Simulation summary

Task: estimate the HSE06 + SOC result for holes in VBiSrO5 (#2).
Answer: thermoelectric power (TEP) at 600 K with doping of 1e+18 per cubic centimetre 710 μV/K, thermoelectric power (TEP) at 600 K with doping of 1e+19 per cubic centimetre 512 μV/K, thermoelectric power (TEP) at 600 K with doping of 1e+20 per cubic centimetre 315 μV/K and thermoelectric power (TEP) at 600 K with doping of 1e+21 per cubic centimetre 129 μV/K